Task: estimate the rev-vdW-DF2//r2SCAN+rVV10 result for the reaction [C6H17N2Si]* + RuCpEt(CO)2 → [C6H17N2Si]Ru(C5H5)Et(CO)* + CO (RuCpEt(CO)2 = dicarbonyl(cyclopentadienyl)(ethyl)ruthenium) at a full inhibitor layer of bis(dimethylamino)dimethylsilane (bound by SiMe2(NMe2)2 → SiC6H17N2* + ½ H2; 1.9 per nm²) on bare Ru(0001) (1.57 nm² cell) (remark: not checked against measurements).
Answer: reaction energy (from the separated reactants to the adsorbed products) 1.43 eV and reaction energy (from the separated reactants to the separated products) 1.47 eV

Q: What does rev-vdW-DF2//r2SCAN+rVV10 give for the reaction MoOCl4 → MoOCl3* + Cl* at a full inhibitor layer of (dimethylamino)trimethylsilane (bound by SiMe3(NMe2) → SiC5H14N* + ½ H2; 2.0 per nm²), less one molecule per cell, on clean W(110) (supercell area of 1.48 nm²) (remark: not checked against measurements)?
A: The reaction energy (from the separated reactants to the adsorbed products) is -6.54 eV.

Task: estimate the rev-vdW-DF2//r2SCAN+rVV10 result for the reaction Mo(CO)6 → Mo(CO)5* + CO* at a full inhibitor layer of trimethylamine (bound by NMe3 → C3H8N* + ½ H2; 3.3 per nm²), less one molecule per cell, on clean Mo(110) (supercell area of 1.54 nm²) (remark: not checked against measurements; the inhibitors move aside, over an unknown barrier).
Answer: reaction energy (from the separated reactants to the adsorbed products) -4.44 eV

Task: estimate the optB88-vdW//rev-vdW-DF2 result for the elementary step CHC(O)O* + * → CC(O)O* + H* on Ir(211) (remark: not checked against measurements).
Answer: reaction energy (each species adsorbed separately) -0.40 eV

Q: What does r2SCAN+rVV10//rev-vdW-DF2 give for cleavage of oxygen from surface-bound OSiO, with SiO and O both staying adsorbed, on C54-TiSi2(111) terminated by silicon (remark: not checked against measurements)?
A: The reaction energy (each species adsorbed separately) is 0.13 eV.

Task: estimate the RPBE//rev-vdW-DF2 result for CH3C(O)CHCCH2* → CH3C(O)CHCCH* + H* on Al/Ir-terminated IrAl(110) (remark: not checked against measurements).
Answer: reaction energy (each species adsorbed separately) -0.25 eV

Task: estimate the optB88-vdW//rev-vdW-DF2 result for the reaction of adsorbed N,N'-dimethylacetamidinate with adsorbed NH3 to give adsorbed N,N'-dimethylacetamidine and adsorbed NH2 on Ni(111) (HMe-amd: N,N'-dimethylacetamidine, Me-amd: N,N'-dimethylacetamidinate) (remark: not checked against measurements).
Answer: reaction energy (each species adsorbed separately) 0.36 eV

Task: estimate the optB88-vdW//r2SCAN+rVV10 result for the reaction N-H* + Ru(EtCp)(dmpd) → N-Ru(EtCp)* + Hdmpd (Ru(EtCp)(dmpd) = (2,4-dimethylpentadienyl)(ethylcyclopentadienyl)ruthenium) at a full inhibitor layer of acetic acid (bound by AcOH + NH2* → C2H3O2* + NH3; 4.3 per nm²) on amorphous Si3N4 with 4.3 NH2 and 4.3 NH per nm² (1.16 nm² cell) (remark: not checked against measurements; its edge-sharing tetrahedra may be unusually reactive; one patch of a glass that a learned potential made; the slab has a lower form).
Answer: reaction energy (from the separated reactants to the adsorbed products) 0.13 eV and reaction energy (from the separated reactants to the separated products) 1.26 eV

Task: estimate the rev-vdW-DF2 result for Ta(CH3O)2(NH3)* + CH3O* formation from Ta(CH3O)3(NH3)* on the (10-11) plane of ε-TaN with a terminating N layer (remark: this method puts whole depositions too far uphill).
Answer: reaction energy (each species adsorbed separately) -0.57 eV

Q: What does r2SCAN+rVV10 give for the reaction Si-O + NH3 → Si-NH2 + H-O of one molecule with one Si-O bond in amorphous SiOC (9 at.% C, no H, modeled as Si42C10O64) (one 1.68 Å bond screened for low saddle-point and product energies, nearest neighbours 3 O plus 1 C for the attacked Si and 2 Si for the leaving O, whose bond angle is 125°) (remark: this method missed its lab check on reaction energies; the glass is a bond-switching model)?
A: The reaction energy (from the free gas and the empty glass, negative if favourable) is -1.13 eV.

Task: estimate the RPBE//rev-vdW-DF2 result for CH2CHCH2* ⟶ CH2CHCH* + H* at the Si-terminated (011) facet of RhSi (MnP structure type, lattice constants b < a < c) (remark: not checked against measurements).
Answer: reaction energy (each species adsorbed separately) 0.23 eV

Task: estimate the rev-vdW-DF2 result for the reaction SiF* → F* + Si* on Mo/Si-terminated tetragonal MoSi2(110) (remark: not checked against measurements).
Answer: reaction energy (each species adsorbed separately) 0.13 eV

Q: What does rev-vdW-DF2//r2SCAN+rVV10 give for the reaction [C4H9O3P]H* + Ru(EtCp)2 → [C4H9O3P]Ru(EtCp)* + EtCpH (Ru(EtCp)2 = bis(ethylcyclopentadienyl)ruthenium) at a full inhibitor layer of butylphosphonic acid (bound by BuPO3H2 + OH* → PC4H10O3* + H2O; 4.7 per nm²), less one molecule per cell, on amorphous Ta2O5 surface with an OH density of 4.7 nm⁻² (supercell area of 1.27 nm²) (remark: not checked against measurements; one patch of a glass that a learned potential made; the reference layer relaxed to a lower form; the separated products may be too high; the slab has a lower form)?
A: The reaction energy (from the separated reactants to the separated products) is 1.89 eV.

Q: What does r2SCAN+rVV10 give for the reaction Si-C + CH3OH → Si-OCH3 + H-C of one molecule with one Si-C bond in hydrogenated amorphous silicon carbonitride (SiCN:H) with 39% H (modelled as Si36N22C28H54) (at one 1.92 Å bond picked for a low transition state, with the attacked Si bonded to 2 N and 2 C, and the leaving C to 1 H and 3 Si at angles of 93°, 102° and 146° to the bond) (remark: this method missed its lab check on reaction energies; the glass is a bond-switching model)?
A: The reaction energy (from the free gas and the empty glass, negative if favourable) is -1.11 eV.

Task: estimate the r2SCAN+rVV10 result for the reaction O-H* + SiPh(OMe)3 → O-SiPh(OMe)2* + MeOH (SiPh(OMe)3 = trimethoxy(phenyl)silane) on methylated amorphous SiO2 with 2.8 Si-CH3/nm² and 1.4 OH/nm² (model of SiOCH) (supercell area of 1.45 nm²) (remark: not checked against measurements; one patch of a glass that a learned potential made; the slab may have a lower form).
Answer: reaction energy (from the separated reactants to the adsorbed products) -1.01 eV, reaction energy (from the separated reactants to the separated products) -0.57 eV, reaction energy (from the separated reactants to the separated products, with the surface annealed) -0.73 eV and desorption energy of the gaseous product 0.44 eV

Q: What does rev-vdW-DF2 give for CH3CC(ads) → CH2CC(ads) + H(ads) on Si-terminated IrSi(011) (axes b < a < c) (remark: not checked against measurements)?
A: The reaction energy (each species adsorbed separately) is 0.60 eV.